DFT results

DFT (PBEsol) predicts that TaNb4P5 (C2/m) has a density of 7.389 g/cm³, a mean distance to the nearest neighbour of 2.462 Å, a lattice constant a of 11.90 Å, a lattice constant b of 3.499 Å, a lattice constant c of 8.639 Å and a β of the conventional cell of 117.9 °.

DFT (PBEsol) predicts that SnZn2O3 (I-4m2, no. 119) has a density of 5.938 g/cm³, a mean distance to the nearest neighbour of 2.037 Å, a lattice constant a of 3.355 Å, a lattice constant c of 14.78 Å and a mean distance from the Sn site to its 4 nearest neighbours of 2.299 Å.

DFT (PBEsol) gives V3Al2N (P4132) a density of 5.188 g/cm³, a mean distance to the nearest neighbour of 2.177 Å, a lattice constant a of 6.563 Å and a mean distance from the Al site to its 12 nearest neighbours of 2.666 Å.

DFT (PBEsol) gives HgPbTe2 (P4/mmm, no. 123) a density of 9.075 g/cm³, a mean distance to the nearest neighbour of 3.109 Å, a lattice constant a of 4.417 Å, a lattice constant c of 6.219 Å and a mean distance from the Te site to its 6 nearest neighbours of 3.119 Å.